Calculated properties

crystal; system; method; remark; ¹⁷O quadrupole coupling constant (C_Q) [MHz]
amorphous indium gallium oxide with an atomic In:Ga ratio of 1:2; "O atom (bonded to 3 Ga; 3.46 Å from the defect) at an O vacancy (charge 0; the missing O was bonded to 3 Ga; nearest metals Ga at 1.6 Å, Ga at 1.7 Å, Ga at 2.3 Å, Ga at 2.9 Å and Ga at 3.1 Å)"; LAK on r2SCAN geometries; "such values missed their lab check; a learned potential made the glass"; 4.54